Simulation summary

potassium cobalt fluoride (KCoF₄) in Cmcm, #63; r2SCAN+U; hole effective mass along the a axis: 3.0 m_0; m_h* along c: 3.7 m_0
potassium technetium oxide (K₄TcO₅) in I4, #79; r2SCAN; ab-plane hole mass: 36 m_0
Bi₂BrISe₂ in P3m1, #156; r2SCAN+rVV10; ab-plane hole mass: 1.4 m_0; m_h* along c: 3.4 m_0
yttrium cobalt fluoride (YCoF₆) in C2, #5; r2SCAN+U; m_h* (∥ b): 7.2 m_0; hole effective mass along the a axis: 11 m_0
sodium nickel chloride (NaNiCl₄) in P1̄, #2; r2SCAN+U+rVV10; m_h* (23° from b*): 1.5 m_0; hole effective mass at 29° from the normal to the bc plane: 3.9 m_0; hole mass m_h at 3 degrees from [101]: 5.0 m_0
Gd4Si3S12 in R3c; r2SCAN; ab-plane hole mass: 2.4 m_0; m_h* along c: 2.8 m_0
O₄SiZn₂ in Pnma, #62; r2SCAN; m_h* (∥ b): 2.0 m_0; m_h* along c: 2.8 m_0; hole effective mass along the a axis: 3.9 m_0
LiI·2H₂O in P1̄, #2; r2SCAN+rVV10; hole mass m_h at 11 degrees from [11̄1]: 3.0 m_0; hole mass m_h at 23 degrees from [101̄]: 5.2 m_0; effective mass of holes at 11° to the b-axis: 18 m_0
silver nickel fluoride (AgNiF₃) in R3̄, #148; r2SCAN+U; ab-plane hole mass: 5.7 m_0; m_h* along c: 2.8 m_0
erbium aluminum carbide (ErAl₃C₃) in P6₃/mmc, #194; r2SCAN; ab-plane hole mass: 1.1 m_0; m_h* along c: 0.16 m_0
K2TlWBr8 in P-1; r2SCAN+U+rVV10; hole effective mass at 7° from the c axis: 0.66 m_0; hole mass m_h at 10 degrees from [110]: 3.5 m_0
lithium manganese iridium oxide (Li₂MnIrO₆) in C2, #5; r2SCAN+U; hole effective mass along the a axis: 2.2 m_0; m_h* (∥ b): 3.6 m_0; m_h* (⊥ ab plane): 46 m_0
C13H9AuCl3N in P-1; r2SCAN+rVV10; hole mass m_h at 18 degrees from [11̄0]: 10 m_0; hole mass m_h at 18 degrees from [111̄]: 22 m_0; hole effective mass at 18° from the c axis: 33 m_0
potassium dysprosium chloride (KDy₂Cl₇) in P2₁/c, #14; r2SCAN+rVV10; hole effective mass along the a axis: 3.6 m_0; m_h* along c: 5.8 m_0; m_h* (∥ b): 26 m_0
CuS₇SiTm₃ in P6₃, #173; r2SCAN; ab-plane hole mass: 1.0 m_0; m_h* along c: 3.5 m_0
BGeO₅Pr in P3₁, #144; r2SCAN; m_h* along c: 1.1 m_0